DFT results

Crystal	Space group	Case	Theory	Remark	Result	experimental value
PtSe₄Ta	P3̄m1, trigonal	50% unlike-species pairs, P3̄m1 ordering	vdW-DF2	doubtful: the cell's symmetry or starting geometry may have kept it from a lower structure	near-Fermi-level density of states (DOS, window half-width ≈ 0.4 eV) 0.467 states/eV per atom	-
Cu₂Ni₂Ru	Imm2, orthorhombic	-	vdW-DF2	-	near-Fermi-level density of states (DOS, window half-width ≈ 0.2 eV) 1.126 states/eV per atom	-
Au₄CoCu₅	P3m1, trigonal	-	DFT (PBEsol)	-	reflectance at 589 nm 69.05 %; k at 589 nm 3.696; k at 193 nm 1.471	-
β-dimagnesium silicate	-	under 5 GPa pressure	r²SCANh	-	calculated energy band gap 6.68 eV	Mg2SiO4 (forsterite, Pnma) at ambient pressure: band gap = 8.7 eV (300 K, normal-incidence specular reflectance)
Al₂As₂GaP	Imm2, orthorhombic	under biaxial strain of -3% in the (100) plane	PET-OMat-S+D3(BJ) (machine-learned potential)	-	energy relative to the unstrained structure 19.05 meV per atom; avg. in-plane stress (+ = tension) -4.734 GPa	-
Cd₂Ga₂O₅	R3m, rhombohedral	-	MACE-MPA-0 (machine-learned potential)	-	formation energy from the elements -1.51 eV per atom	-
CdPb₄S₅	I4/mmm, tetragonal	-	mBJ	-	calculated direct band gap 1.591 eV	-
Cd₂HgS₄Zn	Pm, monoclinic	46% unlike-species pairs, Pm ordering	WC	-	E_rel (reference: Pm ordering, 62% unlike pairs) -0.382 meV per atom	-